GGA-PBE predicts that HgZnTe2 (R-3m) has a density of states N(E) averaged over approximately E_F ± 0.2 eV of 0.591 states/eV per atom and a mean Fermi velocity ⟨v_F⟩ of 6.073 10⁵ m/s.
rev-vdW-DF2 gives ReTe₂ (rhenium ditelluride) (P3̄m1, No. 164) a density of states N(E) averaged over approximately E_F ± 0.2 eV of 0.676 states/eV per atom, a mean Fermi velocity ⟨v_F⟩ of 3.324 10⁵ m/s, a spin polarization near the Fermi level of 60.43 %, a largest local spin magnetic moment μ_spin of 1.007 μB and a structural energy difference relative to the R3m form of 106.4 meV per atom.
LAK predicts that ordered AgAsS₁.₅Te₁.₅ (Cm, No. 8) (+1% biaxial strain in the (001) plane) has a density of states N(E) averaged over approximately E_F ± 0.2 eV of 0.334 states/eV per atom.
GGA-PBE gives Sb (antimony) (I4₁/amd, No. 141) a density of states N(E) averaged over approximately E_F ± 0.2 eV of 0.543 states/eV per atom and a mean Fermi velocity ⟨v_F⟩ of 13.63 10⁵ m/s.
DFT-LDA gives Ge₃C (P3m1, No. 156) a density of states N(E) averaged over approximately E_F ± 0.2 eV of 0.198 states/eV per atom.
r²SCAN+rVV10 gives Zr₃N₂ (R3̄c, No. 167) (-1.5% biaxial strain in the (10-10) plane) a density of states N(E) averaged over approximately E_F ± 0.2 eV of 0.383 states/eV per atom.
DFT-LDA predicts that an isolated sheet of Zr₂SnPtTe₈ has a density of states N(E) averaged over approximately E_F ± 0.2 eV of 0.395 states/eV per atom.
GGA-PBE gives Ru₂Ni (C2/m, No. 12) (-0.5% biaxial strain in the (001) plane) a density of states N(E) averaged over approximately E_F ± 0.2 eV of 1.174 states/eV per atom.
GGA-PBEsol gives Ba2HfNbO6 (P4/mmm) a density of states N(E) averaged over approximately E_F ± 0.2 eV of 0.230 states/eV per atom.
DFT-LDA gives NbSeTe (P63mc) a density of states N(E) averaged over approximately E_F ± 0.2 eV of 1.007 states/eV per atom.
GGA-PBE predicts that Be₂RuPt (P4/mmm, No. 123) (+1.2% shear strain between [100] and [001]) has a density of states N(E) averaged over approximately E_F ± 0.2 eV of 0.622 states/eV per atom, a mean Fermi velocity ⟨v_F⟩ of 4.765 10⁵ m/s, an energy difference ΔE with respect to the unstrained lattice of 0.498 meV per atom and a tangential stress of 1.206 GPa.
WC gives ordered Hf₀.₅Zr₀.₅TaSi₂ (Pmm2, No. 25) (+2% biaxial strain in the (001) plane) a density of states N(E) averaged over approximately E_F ± 0.2 eV of 0.442 states/eV per atom.
WC gives Li₂CuP (Fm3̄m, No. 225) a density of states N(E) averaged over approximately E_F ± 0.2 eV of 0.292 states/eV per atom and a mean Fermi velocity ⟨v_F⟩ of 5.302 10⁵ m/s.
GGA-PBE predicts that Heusler MnNi₂Ge (Fm3̄m, No. 225) has a density of states N(E) averaged over approximately E_F ± 0.2 eV of 0.672 states/eV per atom, a mean Fermi velocity ⟨v_F⟩ of 4.053 10⁵ m/s, a spin polarization near the Fermi level of -23.87 % and a largest local spin magnetic moment μ_spin of 3.356 μB.
PBE+D3(BJ) gives AsSc₃SeTe₅ (Cm, No. 8) (remark: doubtful) a density of states N(E) averaged over approximately E_F ± 0.2 eV of 0.227 states/eV per atom.
GGA-PBE gives La₂TiGaS₆ (Fm3̄m, No. 225) a density of states N(E) averaged over approximately E_F ± 0.2 eV of 0.555 states/eV per atom.